Calculated properties

InGaZnO4 in the amorphous state, O atom (bonded to 2 In and 1 Ga; 3.03 Å from the defect) at interstitial H (charge -1; as H on metal; nearest metals Zn at 1.6 Å, Zn at 1.7 Å, Ga at 2.5 Å, Ga at 2.8 Å and In at 3.5 Å) by HSE06 on r²SCAN geometries (remark: such values missed their lab check; a learned potential made the glass; usually not the lowest form at this charge; includes a lasting rearrangement of the glass) => quadrupole coupling C_Q of ¹⁷O 5.76 MHz
a-In–Ga–Zn–O with cation ratio In:Ga:Zn = 2:1:1, O atom (bonded to 2 In and 1 Ga at 1.85 to 2.13 Å), quenched sample no. 2, free of defects by r²SCAN with semicore states (remark: such values missed their lab check; a learned potential made the glass) => quadrupole coupling C_Q of ¹⁷O 3.57 MHz
amorphous In-Ga-Zn oxide (In:Ga:Zn = 1:2:1), O atom (bonded to 2 In, 1 Ga and 1 Zn; 3.15 Å from the defect) at an O vacancy holding one H (charge -1; as H on metal; the missing O was bonded to 1 In, 1 Ga and 1 Zn; nearest metals Ga at 1.7 Å, In at 2.1 Å, Zn at 2.5 Å, Ga at 2.9 Å and Ga at 3.1 Å) by LAK on r²SCAN geometries (remark: such values missed their lab check; a learned potential made the glass; it may ionize in a larger cell; metals trap two of the electrons, and in HSE06 such forms are almost never as stable as charge +1) => quadrupole coupling C_Q of ¹⁷O -2.15 MHz
amorphous In-Zn oxide (In:Zn = 1:2), O atom (bonded to 3 In and 1 Zn; 2.69 Å from the defect) at an O vacancy (charge +2; the missing O was bonded to 3 In and 2 Zn; nearest metals Zn at 2.2 Å, In at 2.4 Å, In at 2.4 Å, Zn at 2.4 Å and In at 2.6 Å) by HSE06 on r²SCAN geometries (remark: such values missed their lab check; a learned potential made the glass) => quadrupole coupling C_Q of ¹⁷O 1.72 MHz